{"formula": "Si40O70 model of amorphous SiOₓ with x = 1.75", "case": "reaction Si-O + HBr → Si-Br + H-O of one molecule with one Si-O bond, at one 1.63 Å bond picked as typical, with the attacked Si bonded to 3 O and 1 Si, and the leaving O to 2 Si at an angle of 147° to the bond", "xc": "r²SCAN+rVV10", "remark": "the glass is a bond-switching model", "zero-point correction to the energy of the molecule beside the bond before it reacts (relative to the free gas and the empty glass) [eV]": 0.07}